Simulation summary

[TPSS] Cs2SrV4O12 (P4/mmm, tetragonal): theoretical E_g = 2.6 eV